Simulation summary

Within r2SCAN+U, Co₃P₄O₁₄ [P1̄] is found to have an electron occupation of the 3d subshell per cobalt atom of 6.9, a barycentre of the filled part of the Co 3d band referenced to the valence band edge Ev of -4.35 eV, an electron occupation of the 3p subshell per phosphorus atom of 1.1, a barycentre of the filled part of the P 3p band referenced to the valence band edge Ev of -6.01 eV, an electron occupation of the 2p subshell per oxygen atom of 5.0 and a barycentre of the filled part of the O 2p band referenced to the valence band edge Ev of -3.65 eV.
Within DFT-r2SCAN, Ga₂Pd₆Sc [C2/m] is found to have a NN Pd–Ga separation of 2.51 Å and a NN Sc–Pd separation of 2.59 Å.
RuYSi₃ [I4mm] was studied in DFT-r2SCAN, where its optical dielectric constant (real part, 633 nm) equals -0.32 and its imaginary part of the dielectric function at 633 nm equals 26.
Within DFT-r2SCAN, Cd₃Li₁₃ [Amm2] is found to have an interstitial electron count per f.u. of 0.90.
Within r2SCAN+rVV10 shifted to the HSE06 gap, LaKSiS₄ [P2₁/m] is found to have a direct-transition absorption onset at α = 1 × 10⁴ cm⁻¹ of 3.84 eV, a calculated E_onset − Eg of 0.30 eV, a direct-transition absorption onset at α = 10 × 10⁴ cm⁻¹ of 4.41 eV, a direct contribution to the absorption coefficient at 589 nm of 0.00 per μm and an ideal solar cell efficiency η (thickness L = 0.5 μm, direct absorption) of 0.5 %.
AlTaHf₂ [P4/mmm] was studied in DFT-r2SCAN, where its mean atoms-in-molecules (AIM) charge on Hf equals 0.82 e, its mean atoms-in-molecules (AIM) charge on Ta equals -0.83 e and its mean atoms-in-molecules (AIM) charge on Al equals -0.82 e.
TaZrB₄ [P6/mmm] was studied in DFT-r2SCAN, where its PDOS(EF) of zirconium 4d orbitals per eV per atom of Zr equals 0.38, its PDOS(EF) of tantalum 5d orbitals per eV per atom of Ta equals 0.51 and its PDOS(EF) of boron 2p orbitals per eV per atom of B equals 0.083.
NaC₂O₂ [P2₁/c] was studied in r2SCAN shifted to the HSE06 gap, where its RI (long-wavelength limit) equals 1.77, its high-frequency relative permittivity equals 3.12, its real part of the complex refractive index at 589 nm equals 1.82, its optical birefringence (λ → ∞) equals 0.383, its birefringence at a wavelength of 589 nm equals 0.435 and its Abbe coefficient equals 17.